LAK on r2SCAN geometries predicts that an O atom (bonded to 3 In and 1 Ga; 3.26 Å from the defect) at interstitial H (charge -1; as a hydroxyl; nearest metals Ga at 2.5 Å, Zn at 2.6 Å, Zn at 2.7 Å, In at 2.7 Å and Zn at 2.8 Å) in non-crystalline InGaZnO₄ formed by cooling at 270 kelvin per picosecond (remark: such values missed their lab check; a learned potential made the glass; it may ionize in a larger cell; metals trap two of the electrons, and in HSE06 such forms are almost never as stable as charge +1; includes a lasting rearrangement of the glass) has a quadrupole coupling C_Q of ¹⁷O of 2.91 MHz.